Computed values

With r2SCAN+SOC, we obtain for Si substituting for As in PtPd5As (P4/mmm) (1 in 4) a N(E) within ~0.4 eV of EF of 0.693 states/eV per atom.